First-principles data

Ga5Ru6Np in No. 65 | r2SCAN meta-GGA | bulk elastic modulus: 213 GPa
HfTa2Te6 in C2/m | r2SCAN+D4 | bulk elastic modulus: 27 GPa